DFT results

Calculations on HfCo2Cu (No. 123) with DFT (LDA) yield a magnetic moment per atom of 0.14 μB/atom.

Calculations on CrZnSn2O6 (No. 146) with hybrid DFT (HSE06) yield a magnetic moment per atom of 0.37 μB/atom.

Calculations on TaNiRhZn (No. 119) (in the unit cell of TaIrRhZn) with r2SCAN+rVV10 yield a magnetic moment per atom of 0.00 μB/atom.

Calculations on InGdPtGe2 (I-4m2) with DFT (r2SCAN) yield a magnetic moment per atom of 1.42 μB/atom.